Computed values

tetragonal Ga4CuCo5(110) slab (P4/mmm, #123), 4.0 Å thick film by MACE-MPA-0 (machine-learned potential) -> specific surface energy 1.49 J/m²